Within PBE, wurtzite aluminum antimonide (P63mc) (ε_biax = -0.5% in the (11-20) plane) is found to have a hole effective mass (harmonic mean over directions) of 0.207 m₀, a strain energy of 0.518 meV per atom and an average of the two in-plane principal stresses (tension taken as positive) of -0.520 GPa. Experiment gives unstrained AlSb (F-43m) a hole mass of 0.39 m_e.
Within PBEsol, GeZrO4 (Cmmm) is found to have a S-wave velocity of the polycrystalline material of 4.348 km s⁻¹ and a Θ_D (elastic) of 646.6 K.
CoNiF4 (Cmmm) was studied in PBE, where its unit cell dimension a equals 6.677 Å, its b equals 6.684 Å, its c equals 3.147 Å, its crystallographic density D_x equals 4.578 g/cc and its average nearest-neighbor distance ⟨d_NN⟩ equals 2.025 Å.
A sheet of BiSbSeTe2 (+3.2% uniaxial strain in its plane, at right angles to a shortest lattice vector) was studied in MACE-MPA-0 (machine-learned potential) (remark: without LO-TO splitting), where its highest phonon wavenumber at q = 0 (without LO–TO splitting) equals 188 cm-1.
TaNbRu6 (P4/mmm) (+1.5% uniaxial strain along [100]) was studied in LDA, where its calculated E_gap equals 0.00 eV.
Within PBE, Sm4Co4Al3Sn (P63mc) is found to have a cell volume per atom of 19.7 Å^3/atom.
Within PBEsol, Ga4TeSe2S (Cm) (ε_biax = +2.4% in the (001) plane, all other strains zero) is found to have a hole effective mass (harmonic mean over directions) of 0.323 m₀.
Si2GeO6 (C2) (-3% biaxial strain in the (001) plane, other dimensions held) was studied in vdW-DF2, where its calculated E_gap equals 4.14 eV.
monoclinic dicopper tin trisulfide (ε_biax = -1.2% in the (001) plane) was studied in PBE, where its strain energy equals 2.571 meV per atom and its average of the two in-plane principal stresses (tension taken as positive) equals -1.566 GPa.
HoTb2Ni4Ge4 (Immm) was studied in PBE, where its cell volume per atom equals 16.9 Å^3/atom.
indium monotelluride (P-6m2) was studied in PBE+D3(BJ), where its elastic tensor component C33 equals 32.79 GPa and its elastic tensor component C44 equals 11.11 GPa.
ScInSi2O7 (C2) (ε_biax = -1% in the (001) plane) was studied in SevenNet-l3i5 (machine-learned potential), where its strain energy equals 1.585 meV per atom and its average of the two in-plane principal stresses (tension taken as positive) equals -2.107 GPa.
SnGeSi2O8 (Cmm2) (ε_biax = -1% in the (001) plane) was studied in PBE, where its hole effective mass (harmonic mean over directions) equals 1.478 m₀, its strain energy equals 2.188 meV per atom and its average of the two in-plane principal stresses (tension taken as positive) equals -3.627 GPa.
ZrTa2Si6 (C222) (-2.4% biaxial strain in the (010) plane) was studied in r2SCAN, where its unit cell dimension a equals 4.752 Å, its b equals 8.438 Å, its c equals 6.501 Å, its crystallographic density D_x equals 7.920 g/cc, its average nearest-neighbor distance ⟨d_NN⟩ equals 2.544 Å and its shortest Zr–neighbor distance in the first coordination shell equals 2.613 Å.
Within MACE-MPA-0 (machine-learned potential), HfCrC2 (P4/mmm) (remark: not the ground state) is found to have a bulk modulus B_0 of 216 GPa.
Ba2GaTaO6 (P4/mmm) (ε_biax = -1.2% in the (100) plane) was studied in PBEsol, where its strain energy equals 3.846 meV per atom and its average of the two in-plane principal stresses (tension taken as positive) equals -4.034 GPa.
In2NAs (Pmn21) (+1.2% biaxial strain in the (001) plane) was studied in PBE (remark: without LO-TO splitting), where its highest phonon wavenumber at q = 0 (without LO–TO splitting) equals 456 cm-1.
Within optB88-vdW, B2 osmium monosilicide (+1.5% [110]/[001] shear strain) (remark: without LO-TO splitting) is found to have a highest phonon wavenumber at q = 0 (without LO–TO splitting) of 245 cm-1.
Within GLLB-SC, Ruddlesden-Popper Sr2ZrO4 (remark: doubtful) is found to have an electron effective mass m* of 0.62 m₀.
Within PBE+D3(BJ), CdPTe3 (C2/m) is found to have a unit cell dimension a of 6.986 Å, a b of 12.10 Å, a c of 7.431 Å, a crystallographic density D_x of 5.838 g/cc, an average nearest-neighbor distance ⟨d_NN⟩ of 2.529 Å and a lattice angle β of the conventional cell of 107.6 deg.
RuNi2Cu2 (C2/m) (ε_biax = +1.5% in the (100) plane) was studied in CHGNet 0.3.0 (machine-learned potential), where its strain energy equals 3.163 meV per atom and its average of the two in-plane principal stresses (tension taken as positive) equals 2.396 GPa.
C15b ZrCu5 was studied in PET-OMat-S (machine-learned potential), where its cell volume per atom equals 13.5 Å^3/atom.
Within PBE, TiNb2N3 (Immm) (+2% uniaxial deformation along [001], cell otherwise fixed) is found to have a calculated E_gap of 0.00 eV.
A two-dimensional crystal of BiSbI6 (uniaxial strain of +2% parallel to the shortest primitive vector) was studied in PBE, where its calculated E_gap equals 2.30 eV.
Within PBEsol, Co3Ni3Cu2 (Pmm2) (+2% biaxial strain in the (100) plane, other dimensions held) is found to have a density of states within about 0.2 eV of the Fermi energy of 1.133 states/eV per atom, a spin polarization near the Fermi level of -69.28 %, a maximum local spin moment of 1.694 Bohr magnetons and an average of the two in-plane principal stresses (tension taken as positive) of 8.843 GPa.
Within PBEsol, Cr2MoN3 (Immm) is found to have a density of states within about 0.2 eV of the Fermi energy of 0.418 states/eV per atom, a spin polarization near the Fermi level of 2.29 % and a maximum local spin moment of 2.484 Bohr magnetons.
BaCaSn2O6 (P4/mmm) was studied in HSEsol, where its calculated direct band gap equals 3.625 eV.
Within PBEsol, Ti3MoSi4 (Pm) (remark: doubtful: it includes the strain energy of another functional's geometry) is found to have a formation energy of -0.70 eV/atom.
titanium aluminide (P-6m2) (ε_biax = +3% in the (0001) plane, all other strains zero) was studied in PET-OMat-S (machine-learned potential) (remark: without LO-TO splitting), where its highest phonon wavenumber at q = 0 (without LO–TO splitting) equals 325 cm-1.
Within LDA, Nb2Mo4IrPt (Pm) (-0.8% uniaxial strain along [010]) is found to have a maximum distance from Pt to its first-shell neighbors of 2.811 Å and an avg. transverse strain ε_T of 0.207 %.
Si3GeN4SeO (P1) was studied in r2SCAN, where its cell volume per atom equals 13.0 Å^3/atom.
Within PBEsol, RuPt2NiGe4 (Pm) (-3% uniaxial deformation along [010]) is found to have a cell volume per atom of 15.1 Å^3/atom.